First-principles data

WLi4O5 (I4, No. 79) / r2SCAN meta-GGA / formation energy -2.4 eV/atom
Al2CuPt2CoTi2 (P-4m2, No. 115) / DFT-LDA (remark: not the ground state) / DOS within ~0.2 eV of EF 0.721 states/eV per atom / degree of spin polarisation around EF -17.52 % / maximum spin magnetic moment on a single atom 1.123 μ_B